Computed values

When GaCoFe in I4mm is calculated with MACE-MPA-0 (machine-learned potential) (remark: without LO-TO splitting), the highest optical phonon frequency at Γ is 220 1/cm.
We ran rVV10 on AsP in R-3m and found that its density of states N(E) averaged over approximately E_F ± 0.2 eV is 0.138 states/eV per atom.
When ordered Rb2S0.5Te0.5 in R-3m is calculated with MACE-MPA-0+D3(BJ) (machine-learned potential), the polycrystalline shear modulus in the Voigt-Reuss-Hill approximation is 5.92 GPa, the aggregate Young's modulus Y (VRH) is 15.71 GPa, the c11 is 21.91 GPa, the c12 is 11.12 GPa, the c13 is 11.85 GPa and the c33 is 23.70 GPa.
We ran HSE06 on a Re dopant on a Sc site (Re_{Sc}) in rock-salt scandium monoselenide (with 6.25% rhenium) and found that its density of states N(E) averaged over approximately E_F ± 0.4 eV is 0.418 states/eV per atom.
When a CrPdO4(110) slab in I4_1md (8.9-Å-thick slab) is calculated with r²SCAN, the work function Φ is 6.58 eV.
When a MnIr2Te6(010) slab in C2/m (7.9-Å-thick slab) is calculated with HSE06, the total magnetic moment per atom is 0.45 μ_B/atom.
When a ScGe3(001) slab in Cmcm (5.7-Å-thick slab) is calculated with SevenNet-l3i5 (machine-learned potential), the surface energy γ is 0.86 J m-2.
When an As dopant on an Al site (As_{Al}) in AlTi2N in P6_3/mmc (1 out of 8) is calculated with r²SCAN, the density of states N(E) averaged over approximately E_F ± 0.4 eV is 0.417 states/eV per atom.